Task: estimate the harmonic transition-state theory on optB88-vdW//rev-vdW-DF2 result for the reaction Ti(NH3)F* → Ti(NH2)F* + H* on N/Ti-terminated TiN(100) (remark: the same calculation in rev-vdW-DF2 missed its lab check on barriers).
Answer: decadic logarithm of the forward rate coefficient in s⁻¹ at 200 °C 8.5, decadic logarithm of the forward rate coefficient in s⁻¹ at 300 °C 9.1, decadic logarithm of the forward rate coefficient in s⁻¹ at 400 °C 9.6 and log10 of the reverse rate coefficient in s⁻¹ per surface site at 300 °C, for unit coverages of the reacting species 0.6

Q: What does r2SCAN + SOC give for C14 HfAl2 (r2SCAN-relaxed structure)?
A: The (ρ₀λ)_a, constant mean free path is 46.4 ×10⁻¹⁶ Ω m², the ρ₀λ product along c (constant mean free path approximation) is 48.9 ×10⁻¹⁶ Ω m² and the resistivity × mean free path (constant MFP, based on direction-averaged conductivity) is 47.2 ×10⁻¹⁶ Ω m².

Q: What does transition-state theory on optB88-vdW//r2SCAN+rVV10 give for HfCl4 adsorbed on a full inhibitor layer of methanesulfonic acid (bound by MeSO3H → CH3SO3* + ½ H2; 6.1 per nm²) on clean (110) surface of tungsten (supercell area of 1.48 nm²) (remark: not checked against measurements; with estimated vibrations)?
A: The Arrhenius Ea for molecular desorption at 250 °C is 1.07 eV, the log10 of the rate coefficient for molecular desorption in s⁻¹ at 150 °C is 5.5, the log10 of the rate coefficient for molecular desorption in s⁻¹ at 250 °C is 8.0 and the log10 of the rate coefficient for molecular desorption in s⁻¹ at 350 °C is 9.6.

Q: What does transition-state theory with Eckart tunneling on CCSD(T)//ωB97X-D3(BJ) give for the gas-phase formation of SiH2ClI and HCl from SiH2Cl2 and HI by protonolysis (remark: the same calculation in ωB97M-V missed its lab check on rates; its basis overbinds saddles with such heavy atoms, so the barrier is probably too low)?
A: The log10 of the bimolecular rate constant in cm³/(molecule·s) at 100 °C (high-pressure limit) is -35.5, the log10 of the bimolecular rate constant in cm³/(molecule·s) at 200 °C (high-pressure limit) is -30.7, the log10 of the bimolecular rate constant in cm³/(molecule·s) at 300 °C (high-pressure limit) is -27.6 and the log10 of the bimolecular rate constant in cm³/(molecule·s) at 400 °C (high-pressure limit) is -25.3.

Task: estimate the DFT-r2SCAN result for an O vacancy near the interface of amorphous HfO2 on amorphous In2O3 (1.7 Å into the amorphous HfO2 from interface 2, total charge +1, reaction: H in the O vacancy → the vacancy + H on a nearby anion) (remark: one path at one site in one model; may include a change elsewhere in the stack; the products have a lower arrangement; only H's modes are counted; not checked against measurements).
Answer: zero-point energy contribution to the forward reaction barrier for hydrogen (¹H) -0.080 eV, zero-point correction to the forward migration or reaction barrier for ²H -0.056 eV, ZPE correction to the reverse activation energy (H) -0.174 eV, ZPE(transition state) − ZPE(final state) for deuterium -0.123 eV, ZPE correction to ΔE_rxn with ordinary hydrogen (protium) 0.095 eV and difference in zero-point energy between products and reactants, with deuterium 0.067 eV

Q: What does RPBE//rev-vdW-DF2 give for Ru(CH3NC(CH3)NCH2)(Me-amd) adsorbed on Ru/Si-terminated CsCl-type RuSi(110) (Me-amd: N,N'-dimethylacetamidinate) (remark: the same calculation in rev-vdW-DF2 missed its lab check)?
A: The formation energy referenced to solid Ru and gas-phase CH4, NH3 and H2 is 12.32 eV.

Task: estimate the rev-vdW-DF2 result for the band of the symmetric C-H stretch of CH3 bonded to Si (3 modes per cell) at the reacting site after the step SiMe3(NMe2) → SiMe3* + NMe2* on clean (0001) face of α-phase Al2O3 (simulation cell of 1.4 nm²) (remark: such values missed their lab check in r2SCAN+rVV10; the product may have lower forms).
Answer: intensity-weighted mean harmonic frequency 2929 1/cm

Q: What does DFT-PBEsol give for the solute Ag on the (100) surface of Cu (Fm-3m) (unreconstructed, with the step along [011], on the vicinal (9 -1 1) surface with terraces 11.4 Å wide, one Ag per 7.6 Å of step, with Ag attached to the step as an adatom) (remark: converged only to about 0.04 eV)?
A: The work function change relative to the clean surface is -0.16 eV.